{"formula": "Na₂TaNbO₆", "sg": "#146", "xc": "GGA-PBE", "remark": "doubtful", "directionally averaged hole effective mass (harmonic mean) [m₀]": 3.321}
{"formula": "HfZrSe₂Te₂", "case": "2D slab", "xc": "r²SCAN", "electron affinity χ [eV]": 4.88}
{"formula": "LaAu", "sg": "Cmcm", "case": "+1% biaxial strain in the (001) plane, other dimensions held", "xc": "r²SCAN", "min. optical phonon freq. at Γ (imag. as negative) [1/cm]": 58.34}
{"formula": "L12 ScPt3", "sg": "Pm-3m", "xc": "GGA-PBE", "electronic density of states near the Fermi level (within about 0.2 eV) [states/eV per atom]": 0.709, "Voigt–Reuss–Hill shear modulus [GPa]": 91.96, "Hill Young's modulus E_H [GPa]": 238.8, "elastic stiffness constant C11 [GPa]": 286.4, "elastic stiffness constant C12 [GPa]": 153.2, "elastic stiffness constant C44 [GPa]": 114.1}
{"formula": "Pb₂BiTaO₆", "sg": "#148", "xc": "LAK", "remark": "doubtful", "directionally averaged hole effective mass (harmonic mean) [m₀]": 0.529}
{"formula": "NaNbO₂", "sg": "#194", "xc": "GGA-PBEsol", "remark": "without LO-TO splitting", "top zone-centre optical mode [1/cm]": 685}
{"formula": "TiNb₂MoCo₈", "sg": "#115", "xc": "GGA-PBE", "a-axis length [Å]": 4.730, "unit-cell parameter c [Å]": 6.680, "density [g cm⁻³]": 8.901, "nearest-neighbor distance averaged over all atoms [Å]": 2.484}
{"formula": "Ga5AlN6", "sg": "Cm", "case": "+3% biaxial strain in the (100) plane", "xc": "HSE06@PBE", "calculated smallest direct gap [eV]": 2.735}